{"compound": "inward transport of atomic nitrogen at the Al3Ti (110) facet terminated by aluminum", "system": "1.4 N atoms/nm², from the lowest-energy site within 2.15 Å below the surface to the lowest-energy site at a depth of 2.15–5 Å", "method": "RPBE on rescaled rev-vdW-DF2 geometries", "remark": "not checked against measurements", "overall barrier (without zero-point energy) [eV]": 1.45}
{"compound": "the reaction Rh(C2H4)2(acac)* → Rh(C2H4)2* + acac* on Rh(111) precovered with 10.2 Si per nm²", "system": "1.57 nm² cell, acac: acetylacetonate", "method": "rev-vdW-DF2", "remark": "this method missed its lab check on clean surfaces' barriers; the surface itself rearranges; a bond is so stretched that an adsorbate may be little more than its pieces; an adsorbed state may be short-lived; the saddle has no imaginary mode on a rigid slab", "activation barrier from the adsorbed reactant [eV]": 0.08}
{"compound": "ordered Mg0.5Zn0.5Se", "space_group": "P-4m2", "system": "Al interstitial, alloy with an ordered atomic arrangement", "method": "r2SCAN+rVV10", "distance from the Al atom to its nearest neighbour, Se (charge +1) [Å]": 2.56, "distance from the Al atom to its nearest neighbour, Zn (charge 0) [Å]": 2.37, "distance from the Al atom to its nearest neighbour, Se (charge -1) [Å]": 2.44}
{"compound": "splitting of surface-bound Zn(C2H5)(acac) into Zn(C2H5)* and acac* at Co(0001)", "system": "acac: acetylacetonate", "method": "r2SCAN+rVV10//rev-vdW-DF2", "remark": "the same calculation in rev-vdW-DF2 missed its lab check; a bond is so stretched that an adsorbate may be little more than its pieces; the path may not begin at the reactant's pose; no saddle, as the path falls straight to the products; the top lies below the separated reactants or products", "energy of the proposed path's top above the adsorbed reactant [eV]": -0.02}
{"compound": "unsupported (11-20) slab of corundum-type α-Ga2O3 (space group R-3c) containing 4 cation layers", "system": "Miller indices referred to a 5.0 × 5.0 × 13.4 Å cell, clean surface", "method": "r2SCAN+rVV10", "remark": "not checked against measurements", "effective coordination number in cation layer 1 (counted from the surface, mean of both faces)": 4.3, "effective coordination number in cation layer 2 (counted from the surface, mean of both faces)": 5.3}
{"compound": "hydroxyl-covered monoclinic ZrO2(-111) with a bridging OH density of 4.5 × 10¹⁴ cm⁻²", "system": "surface O atom (bonded to H and Zr, and to Si of the adsorbate; 0.6 Å above the adsorbate-free surface's top heavy atom) beside intact adsorbed SiH4, at a coverage of 0.75/nm²", "method": "PBEsol ΔSCF on r2SCAN+rVV10 geometries", "remark": "its lab check passed, but had no case like this; a bond of the surface opens", "core-level O 1s binding energy (from the vacuum level of the adsorbate-free surface, calibrated to one measured line) [eV]": 536.91, "core-level O 1s binding-energy shift (relative to the substrate's own line) [eV]": 2.08}
{"compound": "reaction Ni(CH2CHCH2)(Cp)* → Ni(cyclo[CCHCHCHCH])(CH2CHCH2)* + H* on Al/Ni-terminated NiAl(110) precovered with 22.4 Ni per nm²", "system": "supercell area of 0.94 nm²", "method": "RPBE//rev-vdW-DF2", "remark": "the barrier may be too high, as the path starts above the reactants' lowest state; only an estimate, as no saddle converged", "energy of the transition state relative to the gas-phase reactant [eV]": -0.20}
{"compound": "boron in-diffusion at W(100)", "system": "B coverage 1.2 × 10¹⁴ cm⁻², on-surface → subsurface (to 2.15 Å depth), lowest-energy site for each", "method": "rev-vdW-DF2 + harmonic transition-state theory", "remark": "not checked against measurements; the saddle leads to a state with a displaced host atom", "log10 of the rate constant in s⁻¹ (200 °C)": -12.6, "log10 of the rate constant in s⁻¹ (300 °C)": -8.1, "log10 of the rate constant in s⁻¹ (400 °C)": -4.9}